Simulation summary

Compound & System & Functional & Remark & Result \\
\hline
AlMe2(OiPr) adsorbed on a free monolayer of h-BN & molecular adsorption, coverage 0.74 nm⁻² & RPBE-D3//r²SCAN+rVV10 & not checked against measurements; counts from the monomer, though the vapour can be largely dimers & electronic adsorption energy ΔE_ads, exothermic negative -0.47 eV \\
the gas-phase reaction WCl5(NHMe2) → WCl5 + HNMe2 & - & r²SCAN-D4//PBE0-D3(BJ) & this method missed its lab check; spin-orbit coupling is treated only roughly & bond dissociation enthalpy (BDE) at 298 K 121.1 kJ/mol \\
CHCHCCCH(ads) → CHCCCH(ads) + CH(ads) on IrSi(011) with Si termination, axes b < a < c & - & r²SCAN+rVV10//rev-vdW-DF2 & the same calculation in rev-vdW-DF2 missed its lab check & activation energy (Ea) relative to the adsorbed reactant state 1.83 eV \\
the reaction C2H2* → CHC* + H* on Ni(111) & - & RPBE//rev-vdW-DF2 & - & activation energy (Ea) relative to the adsorbed reactant state 1.24 eV; Ea,app (from the gas-phase reactant) -0.75 eV \\
fourth intermediate in the aqueous cleavage of the Si-N bond of Si(NH2)2(OH)-NHSiH3 (a cluster model of silicon nitride) by HF with HCl & 3 further explicit waters, etchant at 1 mol/L, its parts already together, associative path; at this point: adduct & ωB97M-V/SMD//B3LYP-D4 & - & Si-N WBO (bond to leaving group) 0.46; central Si atomic charge (IAO) 1.81 e; charge of the departing N atom in the intrinsic atomic orbital basis -0.93 e; Si-F WBO (newly formed bond) 0.49 \\
α-cristobalite SiO₂(101) slab terminated by 4.9 single Si–OH groups per nm² of surface & etch step (*O)3Si(CF3) + HF(g) → (*O)3SiF + CHF3(g) (HF replacing CF3), computational cell spanning 1.63 nm² in the surface plane & RPBE//r²SCAN+rVV10 & not checked against measurements & adsorption energy E_ads before reaction (negative = exothermic) -0.40 eV; energy of the separated products relative to the separated reactants -1.96 eV; energy change on forming the adsorbed products from the separated reactants -1.89 eV; energy required to desorb the volatile reaction product -0.06 eV \\
CoAl growth by thermal ALD on mixed Al/Co-terminated CoAl(110) with the pulse sequence Co(iPrDAD)2–Al(CH₃)₃–H₂ & doses: 10 Pa for 2 s then 100 Pa for 10 s then 100 Pa for 10 s, with 5 s purges, iPr-dad: 1,4-diisopropyl-1,4-diazabutadiene & a mean-field microkinetic model on RPBE//rev-vdW-DF2 (worse than guessing on published processes) & this model missed its lab check; the model has no sink for the precursor's carbon, so any that stays limits growth; no growth of CoAl, with solid C favoured; that may be false, as this functional puts deposition too far uphill & net growth per cycle (GPC) of Al at 100 °C 0.00 atoms/nm²; net growth per cycle (GPC) of Co at 100 °C 0.00 atoms/nm²; net growth per cycle (GPC) of Al at 300 °C 0.92 atoms/nm²; net growth per cycle (GPC) of Co at 300 °C 0.00 atoms/nm² \\
Al(N(CH₃)₂)F₂ adsorbed on Al/Rh-terminated RhAl(110) & - & optB88-vdW//rev-vdW-DF2 & the same calculation in rev-vdW-DF2 missed its lab check & adsorbate binding energy (negative = attractive) -2.51 eV; formation energy relative to Al(s), CH₄(g), NH₃(g), HF(g) and H₂(g) -3.85 eV \\